{"formula": "rhombohedral Ga4P2AsSb(11-20) surface", "sg": "R3m", "case": "10.2-Å-thick slab", "xc": "PBE0", "calculated band gap [eV]": 1.9}
{"formula": "tetragonal WPt3(100) surface", "sg": "I4/mmm", "case": "5.9-Å-thick slab", "xc": "DFT-PBE", "mean distance to the nearest neighbour [Å]": 2.705, "distance between the film's outermost nuclei [Å]": 3.937, "shortest distance between two atoms [Å]": 2.699}
{"formula": "tetragonal AgAuSn(100) surface", "sg": "I4mm", "case": "5.5-Å-thick slab", "xc": "DFT-PBEsol", "remark": "doubtful", "density of states within about 0.2 eV of the Fermi level [states/eV per atom]": 0.429}
{"formula": "rhombohedral Y2O3(0001) surface", "sg": "R-3c", "case": "7.6-Å-thick slab", "xc": "DFT-PBE", "surface energy [J/m²]": 1.3, "measured": "Y2O3 (cubic, Ia-3): mean surface energy = 1.66 J/m² (surface enthalpy)"}
{"formula": "hexagonal MgMn6Ge6", "sg": "P6/mmm", "xc": "PET-OMat-S (machine-learned potential)", "volume [Å³ per atom]": 14}
{"formula": "monoclinic Hf2ZrTiSi4", "sg": "Pm", "case": "neutral Hf-site vacancy (VHf) (site 1 of 2), 32-atom supercell, referenced to the pure elements", "xc": "DFT-PBEsol", "defect formation energy [eV]": 3.9}
{"formula": "monoclinic HgSb4(001) surface", "sg": "P2_1/c", "case": "9.5-Å-thick slab", "xc": "HSE03", "calculated band gap [eV]": 0.0}
{"formula": "rhombohedral GeSi2N4", "sg": "R3m", "case": "neutral Si-site vacancy (VSi) (4-fold site), simulation box of 28 atoms", "xc": "DFT-PBE", "remark": "doubtful", "net spin moment of the cell [μB]": 0.228, "largest spin moment on one atom [μB]": 0.050}
{"formula": "trigonal HfSn3S7Se", "sg": "P3m1", "case": "neutral Se-on-S antisite defect (SeS) (site 4 of 7), 36-atom supercell, referenced to the pure elements", "xc": "PET-MAD-S 1.6+D3(BJ) (machine-learned potential)", "defect formation energy [eV]": 0.3}
{"formula": "trigonal ScAlN2(11-20) surface", "sg": "P3m1", "case": "8.3-Å-thick slab", "xc": "DFT-PBEsol", "surface energy [J/m²]": 1.6}
{"formula": "TaWS4", "sg": "P-6m2", "case": "under +1% of biaxial strain in the (0001) plane", "xc": "PBE+D3(BJ)", "remark": "doubtful: the average over energy may be far from the value at the Fermi level itself, and can even change the other way", "density of states within about 0.4 eV of the Fermi level [states/eV per atom]": 0.330}
{"formula": "tetragonal perovskite BaTiO3", "case": "neutral O-site vacancy (VO) (next to 1 Ti), 30-atom supercell, referenced to the pure elements", "xc": "DFT-PBE", "defect formation energy [eV]": 5.3}
{"formula": "Hf2Se3S", "sg": "Cm", "case": "sheet, 1 layer", "xc": "PET-OMat-S+D3(BJ) (machine-learned potential)", "energy of formation [eV per atom]": -1.3}
{"formula": "W3MoSe4Te4", "sg": "Cm", "case": "neutral W vacancy (next to 5 Se and 1 Te), 24-atom cell, from the pure elements", "xc": "DFT-PBE", "remark": "doubtful: it includes the strain energy of another functional's geometry", "defect formation energy [eV]": 3.7}
{"formula": "W2MoS4Se2", "sg": "Cm", "case": "sheet, 1 layer", "xc": "r2SCAN+D3(BJ)", "mean distance to the nearest neighbour [Å]": 2.428, "height between the outermost atoms [Å]": 3.364, "lattice constant a [Å]": 3.218, "lattice constant b [Å]": 16.70}
{"formula": "TaCu", "sg": "R-3m", "xc": "DFT-PBE", "density of states within about 0.2 eV of the Fermi level [states/eV per atom]": 0.760, "mean Fermi velocity [10⁵ m/s]": 5.314}
{"formula": "monoclinic PtCu3(100) surface", "sg": "P2/m", "case": "12.6-Å-thick slab", "xc": "rev-vdW-DF2", "remark": "doubtful: it includes the strain energy of another functional's geometry", "surface energy [J/m²]": 2.1}
{"formula": "monoclinic TiNb2Al9", "sg": "C2/m", "case": "neutral Nb-site vacancy (VNb), 36-atom supercell, referenced to the pure elements", "xc": "AM05", "remark": "doubtful: it includes the strain energy of another functional's geometry", "defect formation energy [eV]": 2.8}
{"formula": "trigonal GeSiC2", "sg": "P3m1", "case": "neutral Ge-on-C antisite defect (GeC) (next to 4 Si), simulation box of 32 atoms", "xc": "DFT-HSE06", "calculated widest gap near the Fermi level [eV]": 1.012, "calculated gap between filled and empty levels [eV]": 1.012}
{"formula": "Pb2ZrTiO6", "sg": "Pmm2", "xc": "DFT-PBE", "static permittivity": 143, "measured": "PbZr0.5Ti0.5O3 (alloy): static permittivity = 1800"}
{"formula": "RuRhCoAl3", "sg": "Amm2", "xc": "DFT-PBEsol", "energy of formation [eV per atom]": -0.8}
{"formula": "cubic SnGe", "sg": "F-43m", "xc": "PET-MAD-S 1.6 (machine-learned potential)", "shear modulus (Hill average) [GPa]": 19.70, "Young's modulus (Hill average) [GPa]": 52.17, "elastic constant C11 [GPa]": 66.90, "elastic constant C12 [GPa]": 40.63, "elastic constant C44 [GPa]": 25.86}
{"formula": "tetragonal BaHfO2S", "sg": "P4mm", "case": "Fe atom occupying a Hf lattice site (FeHf), 1-in-8 replacement", "xc": "HSEsol", "remark": "doubtful", "calculated widest gap near the Fermi level [eV]": 1.373}
{"formula": "NbWSe4", "case": "Bi atom occupying a Nb lattice site (BiNb) in a sheet, x_Bi = 25%", "xc": "DFT-r2SCAN", "density of states within about 0.4 eV of the Fermi level [states/eV per atom]": 0.279}